DFT results

Compound  Symmetry  Case  Theory  Remark  Result  measured
MoCu  Pmma  on the lattice of MoIr  DFT-PBEsol  -  density of states within about 0.2 eV of the Fermi energy 0.767 states/eV per atom; average Fermi velocity 3.783 10⁵ m/s  -
MnS2 (manganese disulfide)  P-3m1  (0001)-plane biaxial strain: +2.4%  DFT-HSE06  -  density of states within about 0.2 eV of the Fermi energy 0.118 states/eV per atom; degree of spin polarisation around EF 99.36 %; maximum local spin moment 3.515 μB  unstrained MnS2 (Pa-3): ordered moment 5 μB (for Mn, 4.2 K)
NbV5  P-3m1  +2% uniaxial strain along [0001]  WC  -  density of states within about 0.2 eV of the Fermi energy 1.720 states/eV per atom  -
CuMnZrS4  Imma  -  PBEsol+DMFT  -  computed electronic band gap 0.00 eV  -
Sr3Ta2TiO9  P-3m1  [11-20] axis strained uniaxially by -2.4%  mBEEF  -  density of states within about 0.4 eV of the Fermi energy 0.229 states/eV per atom; energy relative to the unstrained structure 5.918 meV per atom; axial stress under uniaxial loading (tensile positive) -5.952 GPa  -
HfSn3O8  P2  -  mBJ  -  effective mass of electrons 0.37 m_e  -
In2GaBSb4  I-42m  -  DFT-HSE06  doubtful: the gap is so narrow that the bands may be inverted  hole effective mass (harmonic mean over directions) 0.062 m_e  -
ZrNb2WSe8  Pmm2  on the lattice of VNb2WSe8  r2SCAN+D3(BJ)  -  density of states within about 0.4 eV of the Fermi energy 0.504 states/eV per atom  -
HfNb6C2N5  Imm2  -  DFT-PBEsol  -  enthalpy of formation -1.12 eV per atom  -
Pb4SnS4Te  I4mm  +1% uniaxial strain along [100]  DFT-PBEsol  -  energy relative to the unstrained structure 0.414 meV per atom; axial stress under uniaxial loading (tensile positive) 0.500 GPa  -
Zr3MoCo2Cu2  P4mm  in the Ti3MoCo2Cu2 lattice  DFT-PBEsol  -  stiffness matrix element C33 332.5 GPa; stiffness matrix element C44 106.3 GPa; polycrystalline Poisson's ratio ν (Hill average) 0.382; polycrystalline longitudinal sound velocity 6.236 km s⁻¹; vt (polycrystal) 2.729 km s⁻¹; elastic Debye temperature θD 388.6 K  -
W3Si2  P4/mbm  (001)-plane biaxial strain: -2%  PET-OMat-S (machine-learned potential)  -  energy relative to the unstrained structure 8.760 meV per atom; mean in-plane stress (negative in compression) -4.903 GPa  -